Calculated properties

According to r2SCAN+rVV10, a shorted capacitor of polar (Pca21) Hf0.5Zr0.5O2 (001) between RuAl(110) electrodes (8 cation planes thick, ordered alloy, CsCl-type RuAl strained to fit the film, abrupt single-domain model, polarization counted from cubic fluorite, with 1/2 O added for each outermost cation at its top interface, polarized away from the top interface, planes counted from the interface that the polarization points away from) (remark: not checked against measurements) has a density of states at the Fermi level in cation plane 7 of 0.0050 per eV per cation and a density of states at the Fermi level in cation plane 8 of 0.098 per eV per cation.

At the r2SCAN+rVV10 level, a shorted capacitor of polar (Pca21) Hf0.5Zr0.5O2 (001) between Ta-ended TaN(111) electrodes (8 cation planes thick, ordered alloy, rock-salt TaN strained to fit the film, abrupt single-domain model, polarization counted from cubic fluorite, with 1/2 O removed and 1/2 F added for each outermost cation at its top interface, polarized toward the top interface, planes counted from the interface that the polarization points away from) (remark: not checked against measurements; an electrode reconstructed) shows a density of states at the Fermi level in cation plane 7 of 0.0058 per eV per cation and a density of states at the Fermi level in cation plane 8 of 0.13 per eV per cation.

According to r2SCAN+rVV10, the RhAl(110)/w-ZnO(0001)/RhAl(110) heterostructure under short-circuit boundary conditions (8 cation planes thick, CsCl-type RhAl strained to fit the film, abrupt single-domain model, planes counted from the interface that the polarization points away from) (remark: not checked against measurements; the electrode is strained by up to 6.0%) has a density of states at the Fermi level in cation plane 7 of 0.0068 per eV per cation and a density of states at the Fermi level in cation plane 8 of 0.050 per eV per cation.

At the r2SCAN+rVV10 level, a shorted capacitor of wurtzite Ga0.67Sc0.33N (0001) between C-ended TiC(111) electrodes (8 cation planes thick, ordered alloy with zigzag chains of the rarer cation, rock-salt TiC strained to fit the film, single domain, planes counted from the interface that the polarization points away from) (remark: not checked against measurements; the electrode is strained by up to 6.3%; an electrode reconstructed; an interface reacted) shows a density of states at the Fermi level in cation plane 7 of 0.0032 per eV per cation and a density of states at the Fermi level in cation plane 8 of 0.035 per eV per cation.